r2SCAN+rVV10 predicts that a short-circuited Al(111)/wurtzite AlN(0001)/Al(111) capacitor (8 cation planes thick, fcc Al strained to fit the film, abrupt single-domain model, polarized from bottom to top, with one N moved from the film's outermost layer into the electrode at the bottom interface, one per 58 Å², neutral cell, planes counted from the interface that the polarization points away from) (remark: not checked against measurements; an electrode reconstructed) has an out-of-plane component of the cation–anion relative polar displacement for cation layer 7 of 0.59 angstrom and an out-of-plane component of the cation–anion relative polar displacement for cation layer 8 of 0.62 angstrom. r2SCAN+rVV10 predicts that a free-standing (101) film of 3 cation layers cut from tetragonal (P42/nmc) Hf0.5Zr0.5O2 (indexed on a 3.6 × 3.6 × 5.2 Å cell, Hf and Zr in alternate planes, with 4 H2O taken up on each face per 45 Å² cell) (remark: not checked against measurements; it may have no barrier to the lower form; only metastable) has an in-plane surface stress τ in the direction of the 7.16 Å cell vector (positive in tension) of -1.35 N/m, a surface stress perpendicular to the 7.16 Å cell edge (tensile positive) of 1.13 N/m and an unsigned shear surface stress along the cell's 7.16 Å side of 0.00 N/m. r2SCAN+rVV10 gives Hf₀.₅Zr₀.₅O₂:Mg (6.25 cat%) in the monoclinic P21/c phase with compensating V_O on 3.12% of sites (clamped to the polar phase's (001) plane at -2% biaxial strain, in its own lowest orientation, one quasi-random Hf15Zr15Mg2O62 cell) an average Born effective charge of Mg of 2.24 e, an average Born effective charge of Hf of 5.10 e, an average Born effective charge of Zr of 5.19 e and an average Born effective charge of O of -2.56 e. r2SCAN-D4/SMD//B3LYP-D4 predicts that the aqueous-phase Si-Si bond-breaking reaction of HF₂⁻ with the SiF-Si dimer of a nine-atom Si(100) cage saturated with hydrogen (a cluster model of silicon) (3 further explicit waters, etchant at 1 mol/L, associative path) (remark: this method missed its lab check) has a Gibbs free energy of the reactant complex relative to the separated reactants at 25 °C of 29.7 kJ mol⁻¹, a ΔG_TS1 relative to the sum of the isolated reactants (Si–F bond making, T = 25 °C) of 42.2 kJ mol⁻¹, a ΔG of the first intermediate (adduct) vs. separated reactants at 25 °C of 24.2 kJ mol⁻¹, a Gibbs energy change from the separated reactants to transition state 2 (Si–Si bond scission) at 25 °C of 39.4 kJ mol⁻¹, a Gibbs free energy of the second intermediate (bond cleaved, new group on the central atom) relative to the separated reactants at 25 °C of 38.6 kJ mol⁻¹ and a TS3 free energy relative to infinitely separated reactants (Si–O bond-forming step with 2 H transfers, T = 25 °C) of 46.4 kJ mol⁻¹. CCSD(T)//ωB97X-D3(BJ) gives the gas-phase DEA reaction SiH₂ClBr + e⁻ → SiH₂Br⁻ + Cl (remark: not checked against measurements) an Eth (thermochemical, 0 K) of 2.64 eV. B2GP-PLYP-D3(BJ)//ωB97X-D3(BJ) gives the EI fragmentation SiF(NH₂)₂ + e⁻ → [NH₂]⁺ + SiF(NH₂) + 2e⁻ (gas phase) (remark: not checked against measurements) an Eth (thermochemical, 0 K) of 13.59 eV. r2SCAN+rVV10 gives one Sc atom on free-standing graphene with a six-atom hole (one ring) whose 6 rim atoms are replaced by N (where it lands) a Bader effective charge of Sc, positive for electron loss of 1.87 e and a closest Sc–N distance of 2.16 angstrom. DFT-r2SCAN predicts that an O atom (bonded to 3 In and 1 Zn; to 2 In and 1 Zn without the defect; 3.79 Å from the defect) at interstitial H (charge -1; as a hydroxyl; nearest metals Ga at 2.5 Å, In at 2.8 Å, Zn at 2.8 Å, Zn at 3.2 Å and Ga at 3.3 Å) in amorphous oxide with a metal composition of In:Ga:Zn = 3:1:2 (remark: such values missed their lab check; a learned potential made the glass; it may ionize in a larger cell; metals trap two of the electrons, and in HSE06 such forms are almost never as stable as charge +1) has a C_Q (e²qQ/h) of ¹⁷O of 2.67 MHz and an asymmetry parameter of the nuclear quadrupole interaction of 0.51. harmonic transition-state theory on optB88-vdW//rev-vdW-DF2 gives N₂H₄* → NH₂NH* + H* on acac-precovered Rh(111) (1.9 acac/nm²) (1.57 nm² cell, acac: acetylacetonate) (remark: the same calculation in rev-vdW-DF2 missed its lab check on clean surfaces' barriers; the barrier may be too high, as the path starts above the reactants' lowest state) a log10(kf/s⁻¹) at 200 °C of 2.0, a log10(kf/s⁻¹) at 300 °C of 4.1, a log10(kf/s⁻¹) at 400 °C of 5.6 and a log10(k_rev/s⁻¹) at 300 °C, per site at unit coverages of 4.3. RPBE + Boltzmann transport with electron-phonon scattering gives half-Heusler MgPtSb (F-43m) (remark: the same calculation in r2SCAN missed its lab check on Hall coefficients for a constant mean free path) an ordinary RH (295 K, B → 0) of 2.41 ×10⁻¹⁰ m³/C and a Hall mobility limited by electron-phonon scattering at T = 295 K of 16 cm²/(V s). r2SCAN ΔSCF on r2SCAN+rVV10 geometries predicts that a Hf atom (bonded to 4 N, and to 2 O of the surface) of intact adsorbed Hf(NMe2)4 on bare amorphous InGaZnO₄ substrate (coverage 0.86 per nm²) (remark: its lab check passed, but had no case like this; one small patch, and a learned potential made the glass; partly dissociated, with a bond stretched by over 18%; its calibration, in a metal, may not carry over; less sure for a transition metal in a compound) has a Hf 4f7/2 core ionization energy (relative to the vacuum level of the surface with no adsorbate, calibrated using one experimental peak) of 22.31 eV. transition-state theory on r2SCAN+rVV10 gives the reaction HfCl4 → HfCl3* + Cl* at a full inhibitor layer of trimethoxy(propyl)silane (bound by Si(nPr)(OMe)3 → SiC5H13O2* + CH2O* + ½ H2; 2.0 per nm²) on W (110), bare (1.48 nm² cell, gas at 10 Pa) (remark: not checked against measurements; a lower path may exist; from a constrained structure, not a true saddle; the inhibitors move aside, over an unknown barrier; the product can fall back, so it assumes a further step that takes 1 s; the top may be a constrained point on the way into the layer; with estimated vibrations) a log10(net TOF / s⁻¹) at 150 °C, without competing reactions of -6.8, a log10(net TOF / s⁻¹) at 250 °C, without competing reactions of -5.5 and a log10(net TOF / s⁻¹) at 350 °C, without competing reactions of -4.6. HSE06 at r2SCAN's lattice gives a defect pair of an interstitial H atom and Al at the Zr position in monoclinic zirconium oxide (charge -2, C1 symmetry, local vibrational mode: the 2nd highest of 3) a vibrational wavenumber in the harmonic approximation using a cell with 72 sites and a single k point of 1337 cm⁻¹. transition-state theory on r2SCAN+rVV10 (no better than guessing on published processes) predicts that the initial uptake of tricarbonyl(cycloheptatriene)molybdenum after the inhibitor butanal (100 Pa; a layer with a one-molecule gap in each cell wherever it stays) on clean Mo(110) compared with amorphous SiO₂ with an OH density of 4.1 nm⁻² (precursor at 10 Pa) (remark: this method missed its lab check on sticking probabilities; first steps on ideal surfaces, not a film's selectivity; one patch of a glass that a learned potential made; the limits are for a further step that takes 1 s or no time; the slab has a lower form; this approach missed its lab check on selectivity; uptake on Mo(110) is rough; uptake on SiO2 may be too low) has a lower limit of log10 of the uptake-rate ratio Mo(110)/SiO₂ at 250 °C of -20.9, a lower limit of log10 of the uptake-rate ratio Mo(110)/SiO₂ at 350 °C of -18.0, an upper estimate of log10 of the uptake rate on Mo(110) relative to SiO₂ at 250 °C of -18.2 and an upper estimate of log10 of the uptake rate on Mo(110) relative to SiO₂ at 350 °C of -13.7. optB88-vdW//rev-vdW-DF2 predicts that the reaction Mo(PhEt)2(g) + 22 CH3CH2OH(g) → Mo(s) + 22 CH3CHO(g) + 16 CH4(g) (PhEt: ethylbenzene) (remark: this method missed its lab check, putting depositions too far uphill) has a ΔEel for the reaction of 2.22 eV, a free energy of reaction, ΔGr, at 200 °C and a partial pressure of 1 bar for each gas of -11.67 eV, a free energy of reaction, ΔGr, at 300 °C and a partial pressure of 1 bar for each gas of -14.01 eV and a free energy of reaction, ΔGr, at 400 °C and a partial pressure of 1 bar for each gas of -16.34 eV. r2SCAN+rVV10 predicts that the reaction NH2(surface) + 1/2 F2(g) → F(surface) + 1/2 N2(g) + H2(g) on (0001)-oriented AlN with NH₂ (θ = 0.75) and NH₃ (θ = 0.25) on separate top Al atoms, after F-for-NH₂ substitution at an areal density of 6.0 × 10¹⁴ cm⁻² (1.00 nm² cell) (remark: not checked against measurements; the polar slab has an unscreened field) has an average reaction energy from zero to this coverage of -3.35 eV.